Simulation summary

At the transition-state theory on rev-vdW-DF2//r2SCAN+rVV10 level, the reaction C9H13O3Si* + H2 → SiPh(OMe)3 + H* at a full inhibitor layer of trimethoxy(phenyl)silane (bound by SiPh(OMe)3 → SiC9H13O3* + ½ H2; 1.3 per nm²) on pristine Mo(110) (1.54 nm² cell, gas at 10 Pa) (remark: r2SCAN+rVV10 missed its lab check on layers' densities and losses; a barrierless path may exist; the loss may only thin the layer) shows a log10 of net reaction events per site per second at 150 °C, disregarding competing reactions of -30.0, a log10 of net reaction events per site per second at 250 °C, disregarding competing reactions of -19.8, a log10 of net reaction events per site per second at 350 °C, disregarding competing reactions of -13.1 and a log10 of net reaction events per site per second at 450 °C, disregarding competing reactions of -9.3.
According to transition-state theory on r2SCAN+rVV10, the reaction [C5H7O2]* + Hf(MeCp)2Me2 → Me* + [C5H7O2]Hf(MeCp)2Me* (Hf(MeCp)2Me2 = dimethylbis(methylcyclopentadienyl)hafnium) at a full inhibitor layer of acetylacetone (enol) (bound by Hacac → C5H7O2* + ½ H2; 2.7 per nm²) on pristine W(110) (1.48 nm² cell, gas at 10 Pa) (remark: not checked against measurements; a higher saddle may lie on the way; an unconfirmed saddle; the product can fall back, so it assumes a further step that takes 1 s; with estimated vibrations) has a log10 of net reaction events per site per second at 150 °C, disregarding competing reactions of -22.6, a log10 of net reaction events per site per second at 250 °C, disregarding competing reactions of -19.0 and a log10 of net reaction events per site per second at 350 °C, disregarding competing reactions of -17.4.
At the transition-state theory on ωB97M-V//r2SCAN+rVV10 level, the reaction Si2H6 → SiH2(SiH3)* + H* on amorphous HfO$_2$ surface bearing 6.7 OH groups per nm² (1.19 nm² cell, gas at 10 Pa) (remark: r2SCAN+rVV10 missed its lab check on sticking probabilities; a lower path may exist; one patch of a glass that a learned potential made; other bonds change too; the product can fall back, so it assumes a further step that takes 1 s; the saddle may be that of another motion; with estimated vibrations) shows a log10 of net reaction events per site per second at 150 °C, disregarding competing reactions of -11.7, a log10 of net reaction events per site per second at 250 °C, disregarding competing reactions of -12.1, a log10 of net reaction events per site per second at 350 °C, disregarding competing reactions of -12.3 and a log10 of net reaction events per site per second at 450 °C, disregarding competing reactions of -12.5.
At the transition-state theory on rev-vdW-DF2//r2SCAN+rVV10 level, the reaction C4H11OSi* + H2 → SiMe3(OMe) + H* at a full inhibitor layer of methoxytrimethylsilane (bound by SiMe3(OMe) → SiC4H11O* + ½ H2; 2.5 per nm²) on bare Ru(0001) (1.57 nm² cell, gas at 10 Pa) (remark: r2SCAN+rVV10 missed its lab check on layers' densities and losses; a barrierless path may exist; a higher saddle may lie on the way; some of the layer's molecules broke further as it was packed; the loss may only thin the layer) shows a log10 of net reaction events per site per second at 150 °C, disregarding competing reactions of 0.1, a log10 of net reaction events per site per second at 250 °C, disregarding competing reactions of 1.2, a log10 of net reaction events per site per second at 350 °C, disregarding competing reactions of 1.6 and a log10 of net reaction events per site per second at 450 °C, disregarding competing reactions of 1.9.
At the transition-state theory on rev-vdW-DF2//r2SCAN+rVV10 level, the reaction [C6H13BO2]* + Ru(tmm)(CO)3 → [C6H13BO2]Ru(tmm)(CO)2* + CO (Ru(tmm)(CO)3 = tricarbonyl(trimethylenemethane)ruthenium) at a full inhibitor layer of pinacolborane (bound by HBpin → HBpin*; 2.2 per nm²) on clean TiN (100) facet (1.78 nm² cell, gas at 10 Pa) (remark: not checked against measurements; a structure isn't fully relaxed; from a constrained structure, not a true saddle; other bonds change too; the final products' energy is unknown; with estimated vibrations) shows a log10 of net reaction events per site per second at 150 °C, disregarding competing reactions of -45.7, a log10 of net reaction events per site per second at 250 °C, disregarding competing reactions of -37.5 and a log10 of net reaction events per site per second at 350 °C, disregarding competing reactions of -31.8.
At the transition-state theory on optB88-vdW//r2SCAN+rVV10 level, the reaction O-H* + MoO2(acac)2 → O-MoO2(acac)* + Hacac (MoO2(acac)2 = bis(acetylacetonato)dioxomolybdenum) at a full inhibitor layer of aniline (bound by aniline + OH* → C6H6N* + H2O; 4.5 per nm²), less one molecule per cell, on amorphous Al$_2$O$_3$ surface bearing 7.2 OH groups per nm² (1.11 nm² cell, gas at 10 Pa) (remark: not checked against measurements; a higher saddle may lie on the way; crowded by its periodic images; from a constrained structure, not a true saddle; one patch of a glass that a learned potential made; the slab has a lower form; the top may be a constrained point on the way into the layer; with estimated vibrations) shows a log10 of net reaction events per site per second at 150 °C, disregarding competing reactions of -35.3, a log10 of net reaction events per site per second at 250 °C, disregarding competing reactions of -29.4 and a log10 of net reaction events per site per second at 350 °C, disregarding competing reactions of -25.4.
According to transition-state theory on rev-vdW-DF2//r2SCAN+rVV10, the reaction C4H10O3P* + H2O → BuPO3H2 + OH* at a full inhibitor layer of butylphosphonic acid (bound by BuPO3H2 → PC4H10O3* + ½ H2; 5.2 per nm²) on bare cubic TaN(100), distorted (1.54 nm² cell, gas at 10 Pa) (remark: r2SCAN+rVV10 missed its lab check on layers' densities and losses; a structure isn't fully relaxed; its electronic state is in doubt; other bonds change too; the ideal slab's distortion is peculiar to this cell; the reference surface relaxed to a lower form) has a log10 of net reaction events per site per second at 150 °C, disregarding competing reactions of -19.2, a log10 of net reaction events per site per second at 250 °C, disregarding competing reactions of -13.7, a log10 of net reaction events per site per second at 350 °C, disregarding competing reactions of -9.9 and a log10 of net reaction events per site per second at 450 °C, disregarding competing reactions of -7.2.
According to transition-state theory on optB88-vdW//r2SCAN+rVV10, the reaction RuCp2 → Ru(C5H5)* + C5H5* (RuCp2 = bis(cyclopentadienyl)ruthenium) on bare (010) surface plane of NiSi (Pnma indexing, shortest cell edge along b) (1.13 nm² cell, gas at 10 Pa) (remark: r2SCAN+rVV10 missed its lab check on sticking probabilities; a higher saddle may lie on the way; a structure isn't fully relaxed; crowded by its periodic images; the adsorbed molecule has a nearly broken bond; the path was followed in a higher electronic state; the slab has a lower form) has a log10 of net reaction events per site per second at 150 °C, disregarding competing reactions of -3.5, a log10 of net reaction events per site per second at 250 °C, disregarding competing reactions of -0.5, a log10 of net reaction events per site per second at 350 °C, disregarding competing reactions of 1.6 and a log10 of net reaction events per site per second at 450 °C, disregarding competing reactions of 2.8.
According to transition-state theory on ωB97M-V//r2SCAN+rVV10, the reaction O-[C3H9Si]* + HfCl4 → O-HfCl3* + [C3H9Si]Cl at a full inhibitor layer of (dimethylamino)trimethylsilane (bound by SiMe3(NMe2) + H* → SiC3H9* + C2H7N; 3.3 per nm²) on Si0.5Ge0.5(100), with OH on each dimer's Si and H on its Ge, on alternate sides of the row (1.22 nm² cell, gas at 10 Pa) (remark: not checked against measurements; a higher saddle may lie on the way; one random arrangement of the alloy; with estimated vibrations) has a log10 of net reaction events per site per second at 150 °C, disregarding competing reactions of -25.2, a log10 of net reaction events per site per second at 250 °C, disregarding competing reactions of -20.5 and a log10 of net reaction events per site per second at 350 °C, disregarding competing reactions of -17.3.
At the transition-state theory on rev-vdW-DF2//r2SCAN+rVV10 level, the reaction Ir(MeCp)(chd) → Ir(chd)* + MeCp* (Ir(MeCp)(chd) = (1,3-cyclohexadiene)(methylcyclopentadienyl)iridium) at a full inhibitor layer of aniline (bound by aniline → C6H6N* + ½ H2; 5.4 per nm²) on pristine Cu(111) (1.48 nm² cell, gas at 10 Pa) (remark: not checked against measurements; a surface atom is drawn up, over an unknown barrier; from a constrained structure, not a true saddle; the final products' energy is unknown; with estimated vibrations) shows a log10 of net reaction events per site per second at 150 °C, disregarding competing reactions of -37.6, a log10 of net reaction events per site per second at 250 °C, disregarding competing reactions of -30.5 and a log10 of net reaction events per site per second at 350 °C, disregarding competing reactions of -25.7.
According to transition-state theory on rev-vdW-DF2//r2SCAN+rVV10, the reaction O-H* + Ru(EtCp)2 → O-Ru(EtCp)* + EtCpH (Ru(EtCp)2 = bis(ethylcyclopentadienyl)ruthenium) at a full inhibitor layer of bis(dimethylamino)dimethylsilane (bound by SiMe2(NMe2)2 + H* → SiC4H12N* + C2H7N; 2.1 per nm²), less one molecule per cell, on amorphous SiO$_2$ surface bearing 4.1 OH groups per nm² (1.45 nm² cell, gas at 10 Pa) (remark: not checked against measurements; one patch of a glass that a learned potential made; the reference layer relaxed to a lower form; the slab has a lower form; with estimated vibrations) has a log10 of net reaction events per site per second at 150 °C, disregarding competing reactions of -21.1, a log10 of net reaction events per site per second at 250 °C, disregarding competing reactions of -16.9 and a log10 of net reaction events per site per second at 350 °C, disregarding competing reactions of -14.7.
At the transition-state theory on r2SCAN+rVV10 level, the reaction C5H14NSi* + H2O → SiMe3(NMe2) + OH* at a full inhibitor layer of (dimethylamino)trimethylsilane (bound by SiMe3(NMe2) → SiC5H14N* + ½ H2; 2.0 per nm²) on bare Co(0001) (1.47 nm² cell, gas at 10 Pa) (remark: this method missed its lab check on layers' densities and losses) shows a log10 of net reaction events per site per second at 150 °C, disregarding competing reactions of -1.8, a log10 of net reaction events per site per second at 250 °C, disregarding competing reactions of -1.2, a log10 of net reaction events per site per second at 350 °C, disregarding competing reactions of -0.7 and a log10 of net reaction events per site per second at 450 °C, disregarding competing reactions of -0.3.